Simulation summary

Formula	Method	Remark	Result
gas-phase reaction [Ga(CF3)3]2 → 2 Ga(CF3)3	ωB97M(2)//PBE0-D3(BJ)	the dimer is a loose pair	Δ_dissH(298 K) 89.7 kJ/mol
gas-phase reaction [ZnMe2]2 → 2 ZnMe2	CCSD(T)//PBE0-D3(BJ)	not checked against measurements; the dimer is a loose pair	Δ_dissH(298 K) 10.9 kJ/mol
gas-phase reaction [InH2(vinyl)]2 → 2 InH2(vinyl)	r2SCAN-D4//PBE0-D3(BJ)	not checked against measurements	Δ_dissH(298 K) 93.3 kJ/mol
gas-phase reaction [BaH2]2 → 2 BaH2	r2SCAN-D4//PBE0-D3(BJ)	not checked against measurements	Δ_dissH(298 K) 238.7 kJ/mol
gas-phase reaction [Sn(OtBu)2]2 → 2 Sn(OtBu)2	PBE0-D3(BJ)	not checked against measurements	Δ_dissH(298 K) 159.2 kJ/mol; reaction entropy at 298 K and 1 bar 220 J/(mol K)
gas-phase reaction [ZnF2]2 → 2 ZnF2	ωB97M-V//PBE0-D3(BJ)	not checked against measurements	Δ_dissH(298 K) 125.4 kJ/mol; Gibbs free energy of reaction at 298 K and 1 bar 87 kJ/mol; Gibbs free energy of reaction at 500 K and 1 bar 58 kJ/mol; Gibbs free energy of reaction at 700 K and 1 bar 30 kJ/mol
the gas-phase reaction [Zn(tBu)2]2 → 2 Zn(tBu)2	ωB97M-V//PBE0-D3(BJ)	not checked against measurements; the dimer is a loose pair	Δ_dissH(298 K) 37.5 kJ/mol; Gibbs free energy of reaction at 298 K and 1 bar -24 kJ/mol; Gibbs free energy of reaction at 500 K and 1 bar -68 kJ/mol; Gibbs free energy of reaction at 700 K and 1 bar -113 kJ/mol
the gas-phase reaction [V(NEtMe)4]2 → 2 V(NEtMe)4	ωB97M-V//PBE0-D3(BJ)	not checked against measurements; spin-contaminated; a ground state's spin is unsure; the dimer is a loose pair	Δ_dissH(298 K) 23.1 kJ/mol; Gibbs free energy of reaction at 298 K and 1 bar -44 kJ/mol; Gibbs free energy of reaction at 500 K and 1 bar -91 kJ/mol; Gibbs free energy of reaction at 700 K and 1 bar -138 kJ/mol
the gas-phase reaction [BH2(OH)]2 → 2 BH2(OH)	ωB97M-V//PBE0-D3(BJ)	not checked against measurements	Δ_dissH(298 K) 29.5 kJ/mol; Gibbs free energy of reaction at 298 K and 1 bar -25 kJ/mol; Gibbs free energy of reaction at 500 K and 1 bar -62 kJ/mol; Gibbs free energy of reaction at 700 K and 1 bar -99 kJ/mol
the gas-phase reaction [GaH3]2 → 2 GaH3	ωB97M(2)//PBE0-D3(BJ)	not checked against measurements	Δ_dissH(298 K) 104.2 kJ/mol
the gas-phase reaction Cu2Cl2 → 2 CuCl	rev-vdW-DF2//PBE0-D3(BJ)	not checked against measurements	enthalpy change of dissociation at 298 K 191.8 kJ/mol
the gas-phase reaction [InEt]2 → 2 InEt	r2SCAN-D4//PBE0-D3(BJ)	-	Δ_dissH(298 K) 56.2 kJ/mol